| Formula | Symmetry | Theory | Result |
|---|---|---|---|
| BiAsS3 | Pnma, orthorhombic | r2SCAN+rVV10 | mean Bader effective charge QB of Bi 1.34 e; mean Bader effective charge QB of As 0.91 e; mean Bader effective charge QB of S -0.75 e |
| Gd3FeO6 | Cmc2_1, orthorhombic | r2SCAN+U | mean Bader effective charge QB of Gd 2.15 e; mean Bader effective charge QB of Fe 1.73 e; mean Bader effective charge QB of O -1.36 e |
| PdZr2Se6 | C2/m, monoclinic | r2SCAN+rVV10 | mean Bader effective charge QB of Pd 0.06 e; mean Bader effective charge QB of Zr 1.92 e; mean Bader effective charge QB of Se -0.65 e |
| Pt12InSn3 | P4/mmm, tetragonal | r²SCAN | mean Bader effective charge QB of Pt -0.41 e; mean Bader effective charge QB of In 1.13 e; mean Bader effective charge QB of Sn 1.25 e |
| La3Ni2Ge7 | Cmmm, orthorhombic | r²SCAN | mean Bader effective charge QB of La 1.46 e; mean Bader effective charge QB of Ni -0.42 e; mean Bader effective charge QB of Ge -0.50 e |
| Ti4CrFe3 | P4/mmm, tetragonal | r²SCAN | mean Bader effective charge QB of Ti 1.22 e; mean Bader effective charge QB of Cr -0.85 e; mean Bader effective charge QB of Fe -1.34 e |
| Ca3AgGa3Sn2 | P-62m, hexagonal | r²SCAN | mean Bader effective charge QB of Ca 1.35 e; mean Bader effective charge QB of Ag -0.77 e; mean Bader effective charge QB of Ga -0.27 e; mean Bader effective charge QB of Sn -1.24 e |
| GdSb3O9 | P2_1/m, monoclinic | r²SCAN | mean Bader effective charge QB of Gd 2.25 e; mean Bader effective charge QB of Sb 3.12 e; mean Bader effective charge QB of O -1.29 e |
| C10H14N4O2 | Cc, monoclinic | r2SCAN+rVV10 | mean Bader effective charge QB of C 0.36 e; mean Bader effective charge QB of H 0.15 e; mean Bader effective charge QB of O -1.24 e; mean Bader effective charge QB of N -0.82 e |
| Ni5Zn | Cmmm, orthorhombic | r²SCAN | mean Bader effective charge QB of Ni -0.06 e; mean Bader effective charge QB of Zn 0.31 e |
| TiNbAs2 | P-3m1, trigonal | r²SCAN | mean Bader effective charge QB of Ti 1.42 e; mean Bader effective charge QB of Nb 1.24 e; mean Bader effective charge QB of As -1.33 e |
| Zr5SnSi2 | I4/mcm, tetragonal | r²SCAN | mean Bader effective charge QB of Zr 1.11 e; mean Bader effective charge QB of Sn -1.93 e; mean Bader effective charge QB of Si -1.80 e |
| YBO3 | P-1, triclinic | r²SCAN | mean Bader effective charge QB of Y 2.31 e; mean Bader effective charge QB of B 2.41 e; mean Bader effective charge QB of O -1.57 e |
| Sc7Ir2Se2 | Imm2, orthorhombic | r²SCAN | mean Bader effective charge QB of Sc 1.40 e; mean Bader effective charge QB of Ir -3.27 e; mean Bader effective charge QB of Se -1.63 e |
| Ba3Pt8In | R3m | r²SCAN | mean Bader effective charge QB of Ba 1.25 e; mean Bader effective charge QB of Pt -0.56 e; mean Bader effective charge QB of In 0.71 e |
| K3NaMo2O8 | C2/c | r²SCAN | mean Bader effective charge QB of K 0.87 e; mean Bader effective charge QB of Na 0.90 e; mean Bader effective charge QB of Mo 2.66 e; mean Bader effective charge QB of O -1.10 e |
| SrAu2(SO4)4 | C2/c, monoclinic | r²SCAN | mean Bader effective charge QB of Sr 1.78 e; mean Bader effective charge QB of Au 1.32 e; mean Bader effective charge QB of S 4.05 e; mean Bader effective charge QB of O -1.29 e |
| TiCoNiGe | I-4m2, tetragonal | r²SCAN | mean Bader effective charge QB of Ti 1.36 e; mean Bader effective charge QB of Co -0.45 e; mean Bader effective charge QB of Ni -0.50 e; mean Bader effective charge QB of Ge -0.42 e |
| Pd8AsP2 | Cm | r²SCAN | mean Bader effective charge QB of Pd -0.02 e; mean Bader effective charge QB of As 0.05 e; mean Bader effective charge QB of P 0.07 e |
| BaSi6ON8 | Imm2, orthorhombic | r²SCAN | mean Bader effective charge QB of Ba 1.60 e; mean Bader effective charge QB of Si 3.21 e; mean Bader effective charge QB of O -1.71 e; mean Bader effective charge QB of N -2.39 e |
| Hf3Al2 | P4_2/mnm, tetragonal | r²SCAN | mean Bader effective charge QB of Hf 0.76 e; mean Bader effective charge QB of Al -1.14 e |
| Ti(HPO4)2·H2O | P21/c | r2SCAN+rVV10 | mean Bader effective charge QB of Ti 2.48 e; mean Bader effective charge QB of H 0.65 e; mean Bader effective charge QB of P 3.90 e; mean Bader effective charge QB of O -1.43 e |
| Sr2IrPt3As4 | P-4m2, tetragonal | r²SCAN | mean Bader effective charge QB of Sr 1.44 e; mean Bader effective charge QB of Ir -0.55 e; mean Bader effective charge QB of Pt -0.73 e; mean Bader effective charge QB of As -0.04 e |
| La2Fe2P2N | C2/m, monoclinic | r²SCAN | mean Bader effective charge QB of La 1.58 e; mean Bader effective charge QB of Fe 0.58 e; mean Bader effective charge QB of P -1.35 e; mean Bader effective charge QB of N -1.60 e |
| urea (CH4ON2) | P-42_1m, tetragonal | r2SCAN+rVV10 | mean Bader effective charge QB of C 2.03 e; mean Bader effective charge QB of H 0.49 e; mean Bader effective charge QB of O -1.31 e; mean Bader effective charge QB of N -1.33 e |
| Y4Ir3Ga | Pmm2, orthorhombic | r²SCAN | mean Bader effective charge QB of Y 1.65 e; mean Bader effective charge QB of Ir -1.91 e; mean Bader effective charge QB of Ga -0.88 e |
| YTa(PO4)2(SO4) | Cc, monoclinic | r²SCAN | mean Bader effective charge QB of Y 2.39 e; mean Bader effective charge QB of Ta 3.14 e; mean Bader effective charge QB of P 3.91 e; mean Bader effective charge QB of S 4.17 e; mean Bader effective charge QB of O -1.46 e |
| Ni14CuAs | Amm2 | r²SCAN | mean Bader effective charge QB of Ni 0.01 e; mean Bader effective charge QB of Cu 0.09 e; mean Bader effective charge QB of As -0.19 e |
| Cs4AsF | C2/c | r2SCAN+rVV10 | mean Bader effective charge QB of Cs 0.68 e; mean Bader effective charge QB of As -1.82 e; mean Bader effective charge QB of F -0.90 e |
| Cu2Cr3GeS8 | R-3m, rhombohedral | r²SCAN | mean Bader effective charge QB of Cu 0.63 e; mean Bader effective charge QB of Cr 1.40 e; mean Bader effective charge QB of Ge 1.39 e; mean Bader effective charge QB of S -0.86 e |
| Mg4Rh7As6 | Im-3m, cubic | r²SCAN | mean Bader effective charge QB of Mg 1.65 e; mean Bader effective charge QB of Rh -0.58 e; mean Bader effective charge QB of As -0.43 e |
| CaCr3(P2O7)2 | P2_1/c, monoclinic | r2SCAN+U | mean Bader effective charge QB of Ca 1.71 e; mean Bader effective charge QB of Cr 1.56 e; mean Bader effective charge QB of P 3.88 e; mean Bader effective charge QB of O -1.56 e |